{"formula": "As1 Rh1 S1", "sg": "Pca21, No. 29", "case": "(010) surface plane, 17.3 Å slab", "xc": "HSE", "E_vac − E_CBM [eV]": 4.5}
{"formula": "Al6 Co1 Ru5", "sg": "P4/mmm, No. 123", "case": "V(Ru)⁰ (site 2 of 3), 24-atom supercell", "xc": "HSE", "density of states within about 0.4 eV of the Fermi energy [states/eV per atom]": 0.489}
{"formula": "Al2 Au4 Mg1 Y1", "sg": "R-3m, No. 166", "xc": "DFT-LDA", "density of states within about 0.4 eV of the Fermi energy [states/eV per atom]": 0.377}
{"formula": "C5 Mo4 Si1 W2", "sg": "P3m1, No. 156", "xc": "GGA-PBEsol", "density of states within about 0.4 eV of the Fermi energy [states/eV per atom]": 0.349}